Computed values

According to rev-vdW-DF2, incoming C atom adsorbed on Rh(111) with 3.0 I per nm² already on the surface (surface cell area 1.01 nm²) (remark: this method missed its lab check on clean surfaces) has a formation energy (against CH4(g) and H2(g)) of 1.49 eV and a change in adsorption energy from the clean surface (positive if weaker) of 0.10 eV.
According to r²SCAN, one N atom replacing one O atom in amorphous In-Zn oxide (In:Zn atomic ratio 1:2) (O site with original O–In bond lengths of 2.11, 2.13, 2.26 and 2.32 Å, E$_F$ at the CBM, referenced to ½N$_2$ and ½O$_2$) (remark: a learned potential made the glass; not checked against measurements, and a related check on crystals missed; one site in one model) has a formation energy (charge -1) of 4.06 eV.
At the rev-vdW-DF2 level, CH2CCHC adsorbed on Co/Si-terminated CoSi(100) precovered with 13.7 Si per nm² (1.17 nm² cell) (remark: this method missed its lab check on clean surfaces) shows a formation energy (against CH4(g) and H2(g)) of 4.90 eV and a change in adsorption energy from the clean surface (positive if weaker) of 0.08 eV.
At the HISS level, an O vacancy capturing one H in amorphous Ga-Zn-O (Ga:Zn = 1:5) (site-averaged, E$_F$ at the CBM, relative to ½O$_2$ and ½H$_2$) (remark: a learned potential made the glass; not checked against measurements) shows a formation energy (charge +1) of 3.76 eV.
At the RPBE//rev-vdW-DF2 level, the SiH$_2$Cl adsorbate on the NiSi(111) slab with mixed Ni–Si termination and a pre-existing adlayer of 1.7 CH$_2$CHCH$_2$ units per nm² (surface cell area 1.16 nm²) (remark: the same calculation in rev-vdW-DF2 missed its lab check on clean surfaces) shows a formation energy (against SiH4(g), HCl(g) and H2(g)) of -1.15 eV and a change in adsorption energy from the clean surface (positive if weaker) of 0.03 eV.
According to rev-vdW-DF2, Al(CH3)3F adsorbed on Mo(111) (remark: this method missed its lab check; some starts fell apart, so it may be short-lived) has a formation energy (against Al(s), CH4(g), HF(g) and H2(g)) of -1.41 eV.
At the r²SCAN level, a single N$_2$ molecule in an interstitial position in amorphous 2:1 In-Ga oxide (site: beside a void, species at charge 0: N$_2$ molecule, metal bonds: none for one N and In at 2.35 Å for the other, Fermi level: CBM, reference: N$_2$ gas) (remark: a learned potential made the glass; not checked against measurements; without dispersion; one site in one model) shows a formation energy (charge 0) of 1.17 eV.
At the rev-vdW-DF2 level, MoCp adsorbed on Mo/Si-terminated tetragonal MoSi2(110) (remark: this method missed its lab check) shows a formation energy (against Mo(s), CH4(g) and H2(g)) of 5.00 eV.
According to HISS, a single N$_2$ molecule in an interstitial position in amorphous 3:1 In-Ga oxide (vs. gas-phase N$_2$, Fermi level set to the CB edge, site by a void, relaxed structure for q = 0: N$_2$ molecule, r(N–In) = 2.40 Å at one end, no N–metal bond at the other) (remark: a learned potential made the glass; not checked against measurements; without dispersion; one site in one model; includes a lasting rearrangement of the glass) has a formation energy (charge 0) of 1.80 eV.
According to rev-vdW-DF2, NH$_2$NH(ads) on TiN(100) with N/Ti termination (remark: this method missed its lab check) has a formation energy (against NH3(g) and H2(g)) of 0.95 eV.
According to HSE06 (relaxed in HSE06), interstitial F in amorphous Ga2O3 (at a site where it rests at charge -1 as a fluoride ion, with F bonded to Ga at 2.03 Å, Ga at 2.08 Å, Fermi level at the conduction band minimum, against ½F2) (remark: a learned potential made the glass; not checked against measurements; one site in one model) has a formation energy (charge -1) of -3.49 eV.
At the HSE level, H interstitial near SiO$_2$ on both polar faces of GaN (2.4 Å into the amorphous SiO2 from interface 2, the N face, (000-1), of GaN against SiO2, bonded to 1 O at charge +1, bonded to 1 Ga at charge -1, Fermi level at the VBM of GaN, against H2 molecules) (remark: one site in one model; its depth differs with its charge; not checked against measurements) shows a formation energy (charge -1) of 3.63 eV.
According to r2SCAN+rVV10//rev-vdW-DF2, ZnCl on W(110) (remark: the same calculation in rev-vdW-DF2 missed its lab check) has a formation energy (against Zn(s), HCl(g) and H2(g)) of -1.90 eV.
At the RPBE//rev-vdW-DF2 level, Rh(C$_2$H$_4$)$_2$(ads) on RhAl(110) with Al/Rh termination (remark: the same calculation in rev-vdW-DF2 missed its lab check) shows a formation energy (against Rh(s), CH4(g) and H2(g)) of 4.32 eV.
At the r²SCAN level, near-interface H interstitial in GeO$_2$/Ge(001) (1.7 Å into the amorphous GeO2 from interface 1, bonded to 1 O at charge +1, bonded to 1 H at charge -1, Fermi level at the VBM of Ge, against H2 molecules) (remark: one site in one model; its rebonding leaves an atom further out short of a bond; the defect moves or rebonds away from this site; its depth differs with its charge; not checked against measurements) shows a formation energy (charge -1) of 0.53 eV.
At the optB88-vdW//rev-vdW-DF2 level, Al(CH$_3$) adsorbate on Al$_3$Ti(110), Al-terminated (remark: the same calculation in rev-vdW-DF2 missed its lab check) shows a formation energy (against Al(s), CH4(g) and H2(g)) of -0.05 eV.
According to HISS, an O vacancy near the interface of amorphous SiO2 on amorphous InGaZnO4 (model 2) (4.4 Å into the amorphous SiO2 from interface 2, at a site bonded to 2 Si, Fermi level at the VBM of amorphous InGaZnO4, against O2 molecules) (remark: one site in one model; not checked against measurements) has a formation energy (charge +2) of 1.29 eV, a formation energy (charge +1) of 4.52 eV and a formation energy (charge 0) of 5.51 eV.
At the HISS level, an N vacancy near the interface of Si4O5N2 on Si(001) (3.0 Å into the amorphous Si4O5N2 from interface 2, at a site bonded to 3 Si, Fermi level at the VBM of Si, against N2 molecules) (remark: one site in one model; the defect moves or rebonds away from this site; not checked against measurements) shows a formation energy (charge +1) of 2.91 eV and a formation energy (charge -1) of 4.60 eV.
At the HSE06 (relaxed in HSE06) level, one F atom replacing one O atom in amorphous In-Ga oxide (In:Ga atomic ratio 1:5) (O site originally coordinated by three Ga at 1.85, 1.90 and 1.91 Å, Fermi level at the CBM, relative to ½F$_2$ and ½O$_2$) (remark: a learned potential made the glass; not checked against measurements; one site in one model) shows a formation energy (charge +1) of 0.77 eV and a formation energy (charge -1) of 0.72 eV.
At the rev-vdW-DF2 level, SiH$_2$CH$_3$ on Ru(0001) (remark: this method missed its lab check; a bond is so stretched that an adsorbate may be little more than its pieces) shows a formation energy (against CH4(g), SiH4(g) and H2(g)) of -2.53 eV.
According to HSE, molecular O$_2$ trapped interstitially in an amorphous In/Ga/Zn oxide, In:Ga:Zn = 5:1:6 (void-adjacent site, q = 0 geometry: triplet O$_2$, d(O–Zn) = 2.27 Å, no metal bond on the second O, E$_F$ = E$_{CBM}$, referenced to gas-phase O$_2$) (remark: a learned potential made the glass; not checked against measurements, and a related check on crystals missed; without dispersion; one site in one model) has a formation energy (charge 0) of 1.17 eV, a formation energy (charge -1) of 0.48 eV and a formation energy (charge -2) of 0.10 eV.
According to RPBE//rev-vdW-DF2, CH$_2$CHCO on Co(0001) (remark: the same calculation in rev-vdW-DF2 missed its lab check) has a formation energy (against CH4(g), H2O(g) and H2(g)) of 4.72 eV.
At the HSE level, O interstitial in amorphous In-Zn-O (In:Zn = 1:3) (at a site where it rests at charge 0 as a peroxide ion, with O bonded to Zn at 1.95 Å, In at 2.21 Å, and O bonded to Zn at 1.95 Å, Zn at 2.06 Å, Fermi level at the conduction band minimum, against ½O2) (remark: a learned potential made the glass; not checked against measurements, and a related check on crystals missed; a single hole may be bound too weakly; one site in one model; includes a lasting rearrangement of the glass) shows a formation energy (charge -1) of 1.04 eV.
According to DD-PBE0, O at an interstitial site in amorphous In-Ga-Zn oxide (In:Ga:Zn = 2:3:1 at. ratio) (at a site where it rests at charge 0 as a peroxide ion, with O bonded to Ga at 1.94 Å, In at 2.25 Å, Ga at 2.29 Å, and O bonded to In at 2.21 Å, In at 2.35 Å, Fermi level at the conduction band minimum, against ½O2) (remark: a learned potential made the glass; not checked against measurements, and a related check on crystals missed; a single hole may be bound too weakly; one site in one model; a lower form of another sort isn't counted) has a formation energy (charge -1) of 0.25 eV.